- Cr₂InTe₄ in I4₁/amd, tetragonal, Ni-for-Cr substitution (Ni_Cr), on 1 of 8 sublattice sites: MACE-MPA-0 (machine-learned potential) substitution energy 0.34 eV
- Ba₂Au₄Sn₃Sb in C222, orthorhombic, K-for-Ba substitution (K_Ba), on 1 of 6 sublattice sites: hybrid DFT (HSE06) substitution energy 1.83 eV
- RhPd2 in I4/mmm, Ru substituting for Rh, 1 in 9: DFT (r2SCAN) substitution energy 0.24 eV
- Mg₄La₅Ag in P4/mmm, tetragonal, Cu-for-Ag substitution (Cu_Ag), on 1 of 4 sublattice sites: DFT (r2SCAN) substitution energy 0.42 eV